## ScNiP (Pnma), (100) surface, 9.4 Å film
PBEsol+DMFT results
largest long-lived d-shell local moment in the paramagnetic state: 0.074 μ_B
maximum short-time (τ = 0) d-shell moment: 1.002 μ_B
effective mass enhancement: 1.092

## Ta2Fe3Sn (P63/mmc), substitutional gallium on the tin site, sublattice concentration 1/6
PBEsol+DMFT results
largest long-lived d-shell local moment in the paramagnetic state: 1.213 μ_B
maximum short-time (τ = 0) d-shell moment: 2.083 μ_B

## LiNbOsSn (F-43m), (110) surface, 6.7 Å film
PBEsol+DMFT results
largest long-lived d-shell local moment in the paramagnetic state: 0.215 μ_B
maximum short-time (τ = 0) d-shell moment: 1.765 μ_B
effective mass enhancement: 1.071

## Cr2NiCN (Cmc21)
PBEsol+DMFT results
largest long-lived d-shell local moment in the paramagnetic state: 0.384 μ_B
maximum short-time (τ = 0) d-shell moment: 1.995 μ_B
effective mass enhancement: 1.447

## Ta4Cr3C7 (R3), Hf substituting for Ta (site 1 of 2), 1 in 8
PBEsol+DMFT results
largest long-lived d-shell local moment in the paramagnetic state: 1.668 μ_B
maximum short-time (τ = 0) d-shell moment: 2.432 μ_B

## TiTa5 (P21/m), (001)-oriented surface, 16.0 Å thick
PBEsol+DMFT results
largest long-lived d-shell local moment in the paramagnetic state: 0.246 μ_B
maximum short-time (τ = 0) d-shell moment: 1.622 μ_B
effective mass enhancement: 1.050

## TiFe4In (F-43m), Ta substituting for Ti, 1 in 4
PBEsol+DMFT results
largest long-lived d-shell local moment in the paramagnetic state: 1.322 μ_B
maximum short-time (τ = 0) d-shell moment: 2.155 μ_B

## FePtCu (Imm2), (100) surface, 5.4 Å film
PBEsol+DMFT results
largest long-lived d-shell local moment in the paramagnetic state: 2.820 μ_B
maximum short-time (τ = 0) d-shell moment: 2.944 μ_B

## Hf6ZrNbN8 (P3m1)
PBEsol+DMFT results
largest long-lived d-shell local moment in the paramagnetic state: 0.000 μ_B
maximum short-time (τ = 0) d-shell moment: 1.582 μ_B

## Ti2Ru4Ni2AlSi3 (I4mm)
PBEsol+DMFT results
largest long-lived d-shell local moment in the paramagnetic state: 0.097 μ_B
maximum short-time (τ = 0) d-shell moment: 1.566 μ_B
effective mass enhancement: 1.160

## MgAg2MnO4 (P2/m), neutral manganese-site vacancy, 32-atom supercell
PBEsol+DMFT results
largest long-lived d-shell local moment in the paramagnetic state: 2.947 μ_B
maximum short-time (τ = 0) d-shell moment: 3.166 μ_B

## CrIr4 (I4/m)
PBEsol+DMFT results
largest long-lived d-shell local moment in the paramagnetic state: 0.717 μ_B
maximum short-time (τ = 0) d-shell moment: 2.176 μ_B
effective mass enhancement: 1.307

## Sr2NiO3Cl (P4/nmm), (100)-oriented surface, 7.6 Å thick
PBEsol+DMFT results
largest long-lived d-shell local moment in the paramagnetic state: 0.997 μ_B
maximum short-time (τ = 0) d-shell moment: 1.474 μ_B
effective mass enhancement: 3.402

## Mn4SnSb3 (P-6m2), substitutional indium on the tin site, sublattice concentration 1/4
PBEsol+DMFT results
largest long-lived d-shell local moment in the paramagnetic state: 2.930 μ_B
maximum short-time (τ = 0) d-shell moment: 3.200 μ_B

## CoCuSn4 (R-3m), (11-20) surface, 4.4 Å film
PBEsol+DMFT results
largest long-lived d-shell local moment in the paramagnetic state: 0.416 μ_B
maximum short-time (τ = 0) d-shell moment: 1.415 μ_B
effective mass enhancement: 1.376

## NbV2Sn2S10 (P-3m1), substitutional hafnium on the tin site, sublattice concentration 1/6
PBEsol+DMFT results
largest long-lived d-shell local moment in the paramagnetic state: 0.927 μ_B
maximum short-time (τ = 0) d-shell moment: 1.939 μ_B